compound  case  theory  remark  QTAIM charge of the attacked Nb center [e]  Bader charge of the leaving oxygen [e]  net atomic charge of the molecule's O from Bader analysis [e]  Bader charge on the transferred H atom [e]
amorphous Nb2O5  reaction Nb-O + H2O → Nb-OH + H-O of one molecule with one Nb-O bond, at one 1.86 Å bond picked for a low transition state and for a low product, with the attacked Nb bonded to 5 O, and the leaving O to 2 Nb at an angle of 110° to the bond, at the transition state  r²SCAN+rVV10  a learned potential made the glass; other bonds change too; the attacked bond doesn't fully break  2.82  -1.16  -1.31  0.63